Calculated properties

Ti2FeIr2CoAl2 (P-4m2) / MACE-MPA-0 (machine-learned potential) / elastic constant C44: 121.0 GPa / Poisson's ratio (Hill average): 0.315 / longitudinal speed of sound in a polycrystal: 5.746 km/s / transverse speed of sound in a polycrystal: 2.985 km/s / elastic Debye temperature: 417.2 K
MnPd (P4/mmm), +1% biaxial strain in the (001) plane / PBEsol+SOC (remark: not the ground state) / largest spin moment on one atom: 3.866 μB / largest orbital moment on one atom, in size: 0.029 μB [experimental value: unstrained MnPd (CuAuI type, P4/mmm): ordered moment = 4.4 μB (for Mn, 298 K, neutron diffraction)]
wurtzite aluminum phosphide (#186) / DFT-PBEsol / mean electron effective mass: 0.32 electron masses
Sc3CoMn2 (P4/mmm) / DFT-PBEsol / volume: 15.6 Å³ per atom
VIrCoGa (#216) / DFT-HSE06 / net magnetic moment: 0.50 μB per atom
Ga2Al2NAs3 (P-4m2), +1.5% biaxial strain in the (001) plane / GFN1-xTB (tight binding) / energy relative to the unstrained cell: 2.631 meV/atom / mean in-plane stress, positive in tension: 1.387 GPa
Au5AgSb (#123), (100) plane strained biaxially by -3% / vdW-DF / theoretical band gap: 0.00 eV
C5H10N2O6 (#4) / DFT (LDA) / theoretical band gap: 4.64 eV
BaLa2PbO6 (#148) / TASK / onset of strong absorption (10 per μm): 3.950 eV / reflectance at 589 nm: 10.84 % / refractive index at 589 nm: 1.981 / extinction coefficient at 589 nm: 0.000 / refractive index at 193 nm: 2.755 / extinction coefficient at 193 nm: 0.741
Li3NpS4 (Pmmm) / DFT-HSE06 / density of states within about 0.4 eV of the Fermi level: 0.243 states/eV per atom / spin polarisation near the Fermi level: 91.77 % / largest spin moment on one atom: 2.574 μB
Sb3S4 (#176) / PET-OMAD-S (machine-learned potential) / formation energy: -0.11 eV per atom
Co6Al2BC (#166) / PET-OMat-S (machine-learned potential) / elastic constant C44: 148.2 GPa / Poisson's ratio (Hill average): 0.266 / longitudinal speed of sound in a polycrystal: 7.352 km/s / transverse speed of sound in a polycrystal: 4.149 km/s / elastic Debye temperature: 628.2 K
NbPt3S4Se4 (#156), under 1 GPa / rev-vdW-DF2 / volume: 19.6 Å³ per atom
YNiAu4 (#216) / DFT-PBEsol / density of states within about 0.2 eV of the Fermi level: 0.651 states/eV per atom
stannite-type Cu2CdSnTe4, ε_biax = +2.4% in the (110) plane, all other strains zero / DFT-PBEsol / energy relative to the unstrained cell: 11.28 meV/atom / mean in-plane stress, positive in tension: 2.538 GPa
NaBe4As3 (#123) / DFT-r2SCAN / theoretical smallest direct gap: 1.309 eV